formula & symmetry & case & theory & remark & result & observed \\
\hline
V2TaC & Cmcm & (0 1 0) surface plane, top layer C, then 2 V & DFT (r2SCAN) & - & electron work function 4.3 eV & - \\
Au2BaP4 & Fddd & - & r²SCAN with HSE06 band edges & - & Fermi-level limit for hole doping measured upward from the top of the valence band -0.87 eV; n-type Fermi-level limit below the conduction band edge -0.47 eV & - \\
Pb4AuRb3 & Pmmn & (1 0 0) surface plane, top layer Pb, then Rb3AuPb2, from the bulk band edges & hybrid DFT (HSE06) & - & valence band maximum below the vacuum level 3.4 eV & - \\
Pb2MgTeO6 & Fm-3m & (111) surface, ending in half a plane of Mg over PbO3 & DFT (r2SCAN) & - & surface energy σ 0.9 J/m^2 & - \\
CrN & Cmcm & - & DFT (r2SCAN) & - & ΔHf -0.8 eV atom⁻¹ & CrN (Fm-3m): formation enthalpy -29.8 kcal/mol (298 K) \\
ScBiTe3 & R3m & substitutional vanadium on the Sc site, in the growth environment that most promotes this defect & r²SCAN+rVV10 with HSE06 band edges & - & energy of defect formation with the Fermi level at the gap centre 0.19 eV & - \\
NbO(AsO4) & P4/n & Pr on Nb's site & r²SCAN with HSE06 band edges & 4f levels left out & (-/2-) level relative to the valence band maximum 1.97 eV; (-/2-) level's depth below the conduction band minimum 2.87 eV & - \\
ZnBeGe2As4 & I-4 & neutral Ge vacancy defect (Vac_Ge), 2d site (0, 0.5, 0.75), under Ge-rich conditions & DFT (r2SCAN) & ends as As on Ge's site beside a vacancy of As & net moment change 0.0 Bohr magnetons & - \\